Within RPBE//rev-vdW-DF2, the elementary step SiCl2F* → SiCl2* + F* on the Si-terminated (011) surface of IrSi (axes b < a < c) (remark: not checked against measurements) is found to have a reaction energy (each species adsorbed separately) of -0.56 eV. the reaction Rh(Me-amd)(CO)2(g) + 13/2 H2O2(g) → Rh(s) + 4 CO2(g) + 2 HCN(g) + 3 H2(g) + 7 H2O(g) (Me-amd: N,N'-dimethylacetamidinate) was studied in r2SCAN+rVV10//rev-vdW-DF2 (remark: this method missed its lab check, putting depositions too far uphill), where its electronic reaction energy equals -17.51 eV, its reaction free energy with each gas at 1 bar (200 °C) equals -23.57 eV, its reaction free energy with each gas at 1 bar (300 °C) equals -24.66 eV and its reaction free energy with each gas at 1 bar (400 °C) equals -25.73 eV. Sb on In's site in wurtzite InN [P63mc] (charge +2, no free-carrier scattering, 1e20 defects/cm³) was studied in r2SCAN + T-matrix and Boltzmann transport (remark: this method missed its lab check on dopants that give free carriers), where its mean phonon-defect scattering rate from the mass change alone (0.5 THz) equals 7.5e-05 ns⁻¹, its mean phonon-defect scattering rate from the mass change alone (1 THz) equals 0.0013 ns⁻¹, its mean phonon-defect scattering rate from the mass change alone (1.5 THz) equals 0.0073 ns⁻¹, its mean phonon-defect scattering rate from the mass change alone (2 THz) equals 0.030 ns⁻¹, its mean phonon-defect scattering rate from the mass change alone (3 THz) equals 0.32 ns⁻¹ and its mean phonon-defect scattering rate from the mass change alone (4 THz) equals 0.36 ns⁻¹. Within PBE0-D3(BJ)/SMD//B3LYP-D4 with 12 explicit outer waters, [Cu(NH2OH)(H2O)5]²⁺(aq) + NH2OH(aq) ⇌ [Cu(NH2OH)2(H2O)4]²⁺(aq) + H2O (ligand, in any protonation state: hydroxylamine) (remark: the same calculation in ωB97M-V/SMD missed its lab check; the method's mean absolute error on like measurements is 2.2 log units) is found to have a log10 of the binding constant at 25 °C of 3.7. The reaction [C2H3O2]* + Ru(acac)2(CO)2 → [C2H3O2]Ru(acac)2(CO)* + CO (Ru(acac)2(CO)2 = bis(acetylacetonato)dicarbonylruthenium) at a full inhibitor layer of acetic acid (bound by AcOH + OH* → C2H3O2* + H2O; 3.4 per nm²), less one molecule per cell, on a-SiO2 (4.1 OH/nm²) (lateral cell area: 1.45 nm²) was studied in r2SCAN+rVV10 (remark: an unconfirmed saddle; one patch of a glass that a learned potential made; the slab has a lower form), where its Bader charge of the reacting O atom at the transition state equals -1.20 e, its Bader charge of the reacting Ru atom at the transition state equals 1.41 e and its Bader charge of the reacting C atom at the transition state equals 1.19 e. Within LC-ωPBE-D3(BJ)/SMD//B3LYP-D4 with no outer waters, the aqueous equilibrium [Ru(H2O)6]³⁺ + C4H4O5²⁻ ⇌ [Ru(C4H4O5)(H2O)4]⁺ + 2 H2O (ligand, in any protonation state: L-malate) (remark: the same calculation in ωB97M-V/SMD missed its lab check; the method's mean absolute error on like measurements is 8.8 log units) is found to have a log10 of the binding constant at 25 °C of 28.2. gaseous Ru(allyl)Br(CO)3 (name: (allyl)bromotricarbonylruthenium) was studied in PBE0-D3(BJ)//ωB97X-D3(BJ) (remark: not checked against measurements), where its vertical ionization energy equals 8.77 eV, its adiabatic ionization energy equals 8.31 eV, its adiabatic electron affinity (the anion is rearranged) equals 1.27 eV and its anion vertical detachment energy (the anion is rearranged) equals 2.69 eV. An O atom (bonded to 2 In, 1 Ga and 1 Zn; 3.26 Å from the defect) (the higher in coupling of 2 such) at an O vacancy holding two H (charge +2; as one H on metal and a hydroxyl; the missing O was bonded to 1 Ga and 3 Zn; nearest metals Zn at 1.8 Å, Zn at 1.9 Å, Zn at 2.7 Å, Ga at 3.1 Å and In at 3.4 Å) in amorphous InGaZnO4 (a-InGaZnO4) was studied in HSE06 on r2SCAN geometries (remark: such values missed their lab check; a learned potential made the glass), where its quadrupole coupling C_Q of ¹⁷O equals 2.90 MHz. Within transition-state theory on r2SCAN+rVV10, the reaction Si-CH3 + HCl → Si-Cl + CH4 of one molecule with one Si-CH3 bond in hydrogenated amorphous silicon carbonitride (SiCN:H) with 39% H (modelled as Si36N22C28H54) (at one 1.86 Å bond picked as typical, with the attacked Si bonded to 2 N and 2 C, and the leaving C to 3 H and 1 Si at angles of 110°, 110° and 113° to the bond) (remark: not checked against measurements; the glass is a bond-switching model; the highest of 2 saddles; a higher saddle may lie on the way; no tunnelling or back reaction) is found to have a log10 of the prefactor in s⁻¹ (including the zero-point term, 900 °C) of 12.5. Within r2SCAN+rVV10//rev-vdW-DF2, *Mo(NH3)Br4 → *Mo(HBr)(NH2)Br3 on β-Mo2N(001) (Mo/N termination) (remark: this method puts whole depositions too far uphill; may include the slab's own magnetism) is found to have a reaction energy (each species adsorbed separately) of 1.35 eV. the gas-phase reaction Ir(iPr-amd)(CO)2 → Ir(iPr-amd)(CO) + CO (iPr-amd: N,N'-diisopropylacetamidinato) was studied in ωB97M-V//PBE0-D3(BJ) (remark: not checked against measurements), where its bond dissociation enthalpy at 298 K equals 265.6 kJ/mol, its Gibbs energy of reaction at 298 K and 1 bar equals 219 kJ/mol, its Gibbs energy of reaction at 500 K and 1 bar equals 186 kJ/mol and its Gibbs energy of reaction at 700 K and 1 bar equals 154 kJ/mol. the aqueous reaction H2O + Si(OH)3(OSiF2(OSi(OH)3)) → Si(OH)4 + Si(OH)3(OSiF2(OH)) (pure water as a continuum only, non-dissociated solutes at 1 mol/L) was studied in r2SCAN-D4/SMD//B3LYP-D4 (remark: checked against only a few measurements), where its Gibbs energy of reaction at 25 °C equals 6.2 kJ/mol. Within r2SCAN + Landauer transport, the bcc Mo(001) / fcc Rh(001) junction (stack given from the bottom upwards, 10:13 matched surface cells, coherency strain up to 1.4%, azimuthal misorientation 15° between successive crystals' close-packed rows) (remark: this method missed its lab check; an idealized interface; it has moments that may be an artifact) is found to have a specific resistance of 1.32 fΩ m², a mean electron reflection probability (incident from the lower Mo) of 59.0 %, a mean electron reflection probability (incident from the upper Rh) of 77.9 % and a Landauer conductance per area of 0.5169 ×10¹⁵ S/m². Within RPBE on rescaled r2SCAN geometries, helium trapped by the nickel vacancy in nickel monosilicide (NiSi) [Pnma] (remark: not checked against measurements) is found to have a log10 of the vacancies per host atom needed to trap half of the He (100 °C) of -22.9, a log10 of the vacancies per host atom needed to trap half of the He (400 °C) of -12.9 and a log10 of the vacancies per host atom needed to trap half of the He (800 °C) of -8.3. Within rev-vdW-DF2//r2SCAN+rVV10, the reaction N-H* + PH2(tBu) → N-PH(tBu)* + H2 (PH2(tBu) = (tert-butyl)phosphine) on amorphous Si2N2O (1.7 NH2/nm², 3.4 OH/nm², 3.4 NH/nm²) (lateral cell area: 1.18 nm²) (remark: r2SCAN+rVV10 missed its lab check on barriers; its edge-sharing tetrahedra may be unusually reactive; one patch of a glass that a learned potential made; the slab has a lower form) is found to have an activation barrier (from the adsorbed state) of 2.21 eV and a transition-state energy (relative to the separated reactants) of 1.73 eV. Within CCSD(T)//ωB97X-D3(BJ), the gas-phase dissociative ionization e⁻ + MoO(NMe2) → Mo(NMe2)⁺ + O + 2 e⁻ (remark: not checked against measurements; some of this molecule's thresholds have a large triples correction) is found to have a thermochemical threshold energy at 0 K of 12.90 eV. Within transition-state theory on optB88-vdW//r2SCAN+rVV10, the reaction Ru(tmm)(CO)3 → C7H5O3Ru* + H* (by C-H scission; Ru(tmm)(CO)3 = tricarbonyl(trimethylenemethane)ruthenium) at a full inhibitor layer of acetic acid (bound by AcOH → C2H3O2* + ½ H2; 7.6 per nm²) on bare Ru(0001) (1.57 nm² cell, gas at 10 Pa) (remark: not checked against measurements; from a constrained structure, not a true saddle; the final products' energy is unknown; the inhibitors move aside, over an unknown barrier; with estimated vibrations) is found to have a log10 of the net rate per site in s⁻¹, ignoring competing reactions (150 °C) of -62.6, a log10 of the net rate per site in s⁻¹, ignoring competing reactions (250 °C) of -50.9 and a log10 of the net rate per site in s⁻¹, ignoring competing reactions (350 °C) of -42.9. Within r2SCAN, diamond-structure Si (Fd-3m) in which Bi replaces 0.781% of the atoms (N_Bi = 3.9×10²⁰ cm⁻³) (periodically repeated neutral dopants, lattice constants fixed at the undoped r2SCAN values, no SOC) (remark: the same calculation in HSE06 missed its lab check) is found to have a theoretical change in the band gap (undoped host with as many electrons in jellium) of -0.004 eV, an optical effective mass (undoped host with as many electrons in jellium) of 0.337 m_e and a unscreened plasma energy (undoped host with as many electrons in jellium) of 1.26 eV. A Ga atom (neighbours O at 1.77, 1.87, 1.90 and 1.97 Å; nearest metal Ga at 2.65 Å; 4.18 Å from the defect) at an O vacancy (charge +1; the missing O was bonded to 2 In and 2 Ga; nearest metals Ga at 1.8 Å, In at 2.1 Å, In at 2.2 Å, Ga at 2.5 Å and Ga at 3.8 Å) in amorphous oxide of In and Ga in the atomic ratio 1:2 was studied in r2SCAN (remark: not checked against measurements; a learned potential made the glass; this method's Ga and In couplings were 30 to 70% too small in two measured radicals; the isotropic part lacks core polarization; this form is never the stable one in HSE06), where its isotropic ⁶⁹Ga hyperfine coupling equals 49.4 MHz, its principal ⁶⁹Ga hyperfine value (smallest in size) equals 47.2 MHz, its principal ⁶⁹Ga hyperfine value (middle in size) equals 47.3 MHz and its principal ⁶⁹Ga hyperfine value (largest in size) equals 53.9 MHz. Randomly distributed substitutional Nb on Si sites in niobium disilicide (NbSi2) [P6_222] (18% of Si sites, equivalent to 12.2 per 100 total lattice sites, no thermal vibrations, isotropic average) was studied in PBEsol + Kubo-Greenwood (remark: not checked against measurements), where its residual resistivity equals 193 μΩ cm and its residual resistivity per defect concentration equals 16 μΩ cm per % of sites. the uncharged aqueous species [Hf(NO3)(OH)3(H2O)3] (capped octahedral, singlet, ligand bound by 1 O; ligand, in any protonation state: nitrate) was studied in ωB97M-V/SMD//B3LYP-D4 with no outer waters, where its intrinsic atomic orbital charge on Hf equals 1.73 e, its intrinsic atomic orbital charge on the NO3 ligand equals -0.72 e, its mean intrinsic atomic orbital charge per water ligand equals 0.17 e, its mean intrinsic atomic orbital charge per hydroxide ligand equals -0.50 e and its intrinsic atomic orbital charge on the most positive H equals 0.439 e. Within r2SCAN-D4/SMD//B3LYP-D4, Si–H bond cleavage in the silicon cluster model SiH2(SiH3)-H by OH⁻ in aqueous solution (3 additional explicit water molecules, 1 M etchant, associative pathway, not the lowest path found) (remark: this method missed its lab check) is found to have a Gibbs energy barrier at 25 °C (largest rise from the reactants or any minimum reached first) of 66.7 kJ/mol. An unsupported (100) film with a thickness of 0.63 nm, made of molybdenum (Mo) [Im-3m] (4 atomic planes, ordered array of 10.1 N adatoms per nm² on the upper surface, at 300 K, current flow in the [001] direction) was studied in RPBE on rescaled r2SCAN geometries (remark: not checked against measurements; functionals differ widely on its moments), where its ballistic conductance per width (Fermi level shifted by -0.2 eV) equals 8.45 G₀/nm, its ballistic conductance per width (Fermi level shifted by -0.1 eV) equals 9.77 G₀/nm, its ballistic conductance per width (Fermi level shifted by +0.1 eV) equals 10.3 G₀/nm and its ballistic conductance per width (Fermi level shifted by +0.2 eV) equals 10.5 G₀/nm. gaseous Ta(OH)2⁻ (triplet, anion of: dihydroxotantalum) was studied in ωB97X-D3(BJ), where its Hirshfeld charge on the Ta atom equals -0.41 e, its Hirshfeld charge on each hydroxo ligand equals -0.30 e, its Hirshfeld spin population on the Ta atom equals 2.00 and its Hirshfeld spin population on each hydroxo ligand equals 0.00. Within ωB97M(2)//PBE0-D3(BJ), the gas-phase reaction GaCp3 → GaCp2 + Cp (remark: not checked against measurements; a species has a lower, rearranged form) is found to have a bond dissociation enthalpy at 298 K of 260.2 kJ/mol. Within LAK on r2SCAN geometries, an In atom (bonded to 6 O; 3.24 Å from the defect) at an O vacancy holding one H (charge +1; as H on metal; the missing O was bonded to 3 In and 1 Ga; nearest metals In at 2.2 Å, In at 2.3 Å, Zn at 2.8 Å, In at 2.8 Å and Ga at 3.3 Å) in amorphous In-Ga-Zn oxide (In:Ga:Zn = 4:1:1) (remark: such values missed their lab check, which had only other elements; a learned potential made the glass) is found to have a quadrupole coupling C_Q of ¹¹⁵In of -177 MHz. Migration of the Au interstitial in titanium monocarbide (TiC) [Fm-3m] was studied in r2SCAN (remark: not checked against measurements), where its migration barrier (in all three dimensions) equals 4.21 eV, its solution energy at the highest saddle (against bulk Au) equals 11.86 eV, its energy of the true interstitial above the lowest form, where it takes a host atom's site equals 3.69 eV and its migration barrier as a true interstitial, never resting on a host atom's site equals 0.84 eV. Shear displacement by [100] across the (010) plane in tantalum phosphide (TaP) [I4_1md] (cut between adjacent atomic planes with a spacing of 1.66 Å) was studied in PBEsol on r2SCAN geometries (remark: not checked against measurements), where its unstable stacking fault energy (also relaxed sideways) equals 2575 mJ/m². Within transition-state theory on r2SCAN+rVV10 with RPBE's prefactor, a single Ru adatom at a B step (with a triangular microfacet) of fcc Co(111) (remark: this method missed its lab check on barriers) is found to have a rate per path of hopping along the step's foot (25 °C) of 210000 s⁻¹, a rate per path of hopping along the step's foot (100 °C) of 5.2e+06 s⁻¹, a rate per path of hopping along the step's foot (250 °C) of 2e+08 s⁻¹ and a rate per path of hopping along the step's foot (400 °C) of 1.6e+09 s⁻¹. the CH3CF2CH2 + H channel of gas-phase CH3CF2CH3 dissociation (parent molecule: 2,2-difluoropropane) was studied in r2SCAN-D4//ωB97X-D3(BJ) (remark: not checked against measurements), where its bond dissociation energy at 0 K equals 4.21 eV. The reaction O-H* + RuCpEt(CO)2 → O-Ru(C5H5)(CO)2* + C2H6 (RuCpEt(CO)2 = dicarbonyl(cyclopentadienyl)(ethyl)ruthenium) on a-Ta2O5 (4.7 OH/nm²) (1.27 nm² slab cell, gas phase at 10 Pa) was studied in transition-state theory on r2SCAN+rVV10 (remark: this method missed its lab check on sticking probabilities; one patch of a glass that a learned potential made; the slab has a lower form), where its log10 of the net rate per site in s⁻¹, ignoring competing reactions (150 °C) equals -1.3, its log10 of the net rate per site in s⁻¹, ignoring competing reactions (250 °C) equals -1.4, its log10 of the net rate per site in s⁻¹, ignoring competing reactions (350 °C) equals -1.5 and its log10 of the net rate per site in s⁻¹, ignoring competing reactions (450 °C) equals -1.5. Within PBE0-D3(BJ)//ωB97X-D3(BJ), gaseous AsCl2(OEt) (name: dichloro(ethoxy)arsine) (remark: not checked against measurements; the ion is at best metastable) is found to have an adiabatic ionization energy of 9.70 eV.